{"compound": "cassiterite (SnO2)", "system": "calcium substituting for tin, charge +1, spin 3/2, about Cs symmetry, nucleus: Ca with 6 O at 2.16 to 2.36 Å, part of the defect, 2.29 Å from the atom with the most spin", "method": "r2SCAN on HSE06 geometries", "remark": "the ground state is unsure", "quadrupole coupling eQVzz/h of ⁴³Ca [MHz]": -4.27, "net spin on the atom (in its Voronoi cell) [electrons]": -0.014}